| Compound | Case | Method | Remark | Result |
|---|---|---|---|---|
| gas-phase reaction Hf(N(CH3)2)4 + Si(NH2)4 → Hf(NHSi(NH2)3)(N(CH3)2)3 + HN(CH3)2 | second reactant: a molecular model of an amino group; surface modeled: silicon nitride | r2SCAN-D4//ωB97X-D3(BJ) | not checked against measurements; the new group bends back onto the metal, which a surface may not allow | heat of reaction ΔH at 298 K -40.0 kJ/mol |
| gas-phase reaction SbH2(NEt2) → SbH + HNEt2 | - | PBE0-D3(BJ) | not checked against measurements | heat of reaction at 298 K (ΔH, negative if exothermic) 67.5 kJ/mol; reaction entropy at 298 K and 1 bar 145 J/(mol K) |
| gas-phase reaction ZrBr3 → ZrBr2 + Br | - | optB88-vdW//PBE0-D3(BJ) | not checked against measurements; a ground state's spin is unsure | ΔH_rxn at 298 K 446.0 kJ/mol |
| formation of Mo(SiCl₃)Cl₃ from MoCl₄ and SiCl₂ via gas-phase insertion | - | CCSD(T)//ωB97X-D3(BJ) | the same calculation in ωB97M-V missed its lab check on transition metals' reaction enthalpies | heat of reaction ΔH at 298 K -165.4 kJ/mol |